Simulation summary

1. glassy Ga₂O₃, Ga atom (bonded to 4 O; 3.36 Å from the defect) at interstitial H (charge -1; as a hydroxyl; nearest metals Ga at 2.5 Å, Ga at 2.5 Å, Ga at 2.7 Å, Ga at 2.9 Å and Ga at 3.1 Å): r²SCAN (remark: not checked against measurements; a learned potential made the glass; metals trap two of the electrons; without the cell's charged background, about 0.2 eV higher per unit of positive charge; with the core hole its sign may differ) initial-state Ga 1s core-level binding energy shift relative to the Ga average in the defect-free film -0.13 eV, ΔEB(Ga 1s, initial state) with respect to the same site in the defect-free cell -0.04 eV
2. amorphous oxide of Ga and Zn in the atomic ratio 5:1, Ga atom (neighbours O at 1.87, 1.91, 1.93, 1.97 and 1.98 Å; nearest metal Ga at 2.82 Å), defect-free, quenched sample 7: r²SCAN (remark: not checked against measurements; a learned potential made the glass) initial-state Ga 1s core-level binding energy shift relative to the Ga average in the defect-free film 0.10 eV
3. amorphous oxide of In and Ga in the atomic ratio 1:1, Ga atom (neighbours O at 1.85, 1.91 and 1.93 Å; H at 1.57 Å; nearest metal Ga at 3.00 Å; 1.57 Å from the defect) at an O vacancy holding one H (charge +1; as H on metal; the missing O was bonded to 1 In and 2 Ga; nearest metals Ga at 1.9 Å, In at 2.3 Å, Ga at 2.8 Å, In at 3.5 Å and In at 3.6 Å): r²SCAN (remark: not checked against measurements; a learned potential made the glass; without the cell's charged background, about 0.2 eV higher per unit of positive charge; with the core hole its sign may differ) initial-state Ga 1s core-level binding energy shift relative to the Ga average in the defect-free film -0.17 eV, ΔEB(Ga 1s, initial state) with respect to the same site in the defect-free cell -0.18 eV